formula	case	method	remark	energy of the final state relative to the neutral passivated site alone and an electron at the conduction edge of In0.5Ga0.5As [eV]
an As dangling bond (backed by one As, one Ga and one In) near the interface of Al2O3 on As-terminated In0.5Ga0.5As(001)	1.4 Å into the In0.5Ga0.5As from interface 2, the lower As-terminated (001) face of In0.5Ga0.5As against Al2O3, total charge -1, reaction: As-H → H in one of that atom's back bonds	HISS	one path at one site in one model; an end point may not be fully relaxed; not checked against measurements	1.16